Within DFT-r2SCAN, Mg3Rh2PtIn3 (P-62m) (remark: metallic, and in good metals electrons carry most of the heat) is found to have a carrier thermal conductivity at 300 K according to the Wiedemann–Franz law of 38 W/(m K), a Pugh ratio (K/G) of 2.55, a longitudinal wave velocity of 4.33 km s⁻¹, a shear-wave speed cs of 2.20 km s⁻¹, a vm of 2.46 km s⁻¹, a characteristic Debye temperature Θ of 281 K and a minimum lattice contribution to the thermal conductivity of 0.72 W/(m K). orthorhombic In2Y5Ge2 (Cmce, No. 64) was studied in DFT-r2SCAN, where its density of states at the Fermi level equals 0.66 per eV per atom. La5Y3As8 (R-3m) was studied in r2SCAN+rVV10, where its spectral position of the reflectivity minimum equals 520 nm and its R_min at the reflectivity dip equals 32 %. Within DFT-r2SCAN, orthorhombic Sr3Se3O8Cl2 (Pnma, No. 62) is found to have a ΔHf of -2.00 eV atom⁻¹. Within DFT-r2SCAN, cubic Rh7Hf4Si6 (Im-3m, No. 229) is found to have an intraband plasma frequency of 2.08 eV, a root-mean-square Fermi velocity of 2.85 ×10⁵ m/s and a ρ0 × λ of 34.3 ×10⁻¹⁶ Ω m². Within DFT-r2SCAN, cubic SnCu4Sc (F-43m, No. 216) is found to have a volume of 14.5 Å³ per atom. Within DFT-r2SCAN, cubic Co3ScC (Pm-3m, No. 221) is found to have an intraband plasma frequency of 3.35 eV, a root-mean-square Fermi velocity of 3.24 ×10⁵ m/s, a ρ0 × λ of 15.4 ×10⁻¹⁶ Ω m² and a current spin polarisation P of 42 %. Within DFT-r2SCAN, tetragonal Ga3RhLa (I4mm, No. 107) is found to have a ΔHf of -0.77 eV atom⁻¹. Within DFT-HSE06, monoclinic CsRbO2Cl (Cm, No. 8) is found to have a calculated minimum direct band gap of 2.76 eV. Within r2SCAN+rVV10 shifted to the HSE06 gap, monoclinic BeTlRbCl4 (P2_1/m, No. 11) is found to have a RI (long-wavelength limit) of 1.78, an optical dielectric constant of 3.16, a refractive index at 589 nm of 1.81, a Δn(λ → ∞) of 0.014, an optical birefringence at 589 nm of 0.017 and an Abbe's number of 35. Within r2SCAN+rVV10, orthorhombic C12H12N4NiO4 (Fddd, No. 70) is found to have a mean Ni spin moment together with the spin it induces in its surroundings of 2 μ_B. triclinic C15H14F2N2Si (P-1, No. 2) was studied in r2SCAN+rVV10, where its volume equals 9.5 Å³ per atom. Within DFT-r2SCAN, orthorhombic GaCu2PdSr (Imm2, No. 44) is found to have a distance between the nearest copper and gallium atoms of 2.45 Å, a distance between the nearest palladium and gallium atoms of 2.48 Å and a distance between the nearest strontium and palladium atoms of 3.25 Å. orthorhombic Ni7Co3 (Amm2, No. 38) was studied in DFT-r2SCAN, where its net spin moment equals 1.08 μB per atom. AuZn (P213) was studied in DFT-r2SCAN, where its bare Drude plasma energy equals 6.84 eV, its −ε1/ε2 at 633 nm equals 0.75, its solar absorptance of an opaque sample equals 24 %, its daylight transmission at 10 nm thickness equals 18 % and its mean interband ε″ (800–2500 nm) equals 54. trigonal GaCmTeO6 (P-31c, No. 163) was studied in DFT-r2SCAN, where its calculated Eg^SOC equals 2.70 eV. CsGdPo2 (R-3m) was studied in r2SCAN+rVV10, where its EFG Vzz (Cs) equals -8.71 ×10²¹ V/m², its (Vxx − Vyy)/Vzz at the Cs site equals 0.00, its absolute value of the nuclear quadrupole coupling constant of cesium equals 0.723 MHz, its max. NQR freq. (Cs) equals 0.155 MHz, its EFG Vzz (Gd) equals 0.60 ×10²¹ V/m² and its (Vxx − Vyy)/Vzz at the Gd site equals 0.13. Within DFT-HSE06, monoclinic Al2Sr2Si3 (C2/m, No. 12) is found to have a calculated Eg of 0.00 eV. triclinic VFeBiO5 (P-1, No. 2) was studied in r2SCAN+U, where its net spin moment equals 0.00 μB per atom. tetragonal HfLaSb (I4/mmm, No. 139) was studied in r2SCAN+rVV10, where its bulk resistivity times mean free path along the axis where the product is largest equals 79.4 ×10⁻¹⁶ Ω m². orthorhombic NbTaZnO6 (P2_12_12, No. 18) was studied in DFT-r2SCAN, where its ΔHf equals -2.72 eV atom⁻¹. monoclinic Pd3BaSi2 (C2/m, No. 12) was studied in DFT-r2SCAN, where its reflectance at 450 nm equals 43 %, its reflectance at 550 nm equals 53 %, its reflectance at 633 nm equals 60 % and its reflectance at 650 nm equals 62 %. monoclinic PaLiSeS2 (P2_1/m, No. 11) was studied in DFT-HSE06, where its calculated minimum direct band gap equals 1.34 eV, its calculated Eg^SOC equals 1.01 eV and its calculated min. direct gap (incl. SOC) equals 1.16 eV. rhombohedral Sc7Cl12 (R3, No. 146) was studied in DFT-r2SCAN, where its Sc 3d PDOS per atom integrated over occupied states equals 1.7, its occupied Sc 3d band centre relative to the VBM equals -2.43 eV, its Cl 3p PDOS per atom integrated over occupied states equals 5.5 and its occupied Cl 3p band centre relative to the VBM equals -5.55 eV.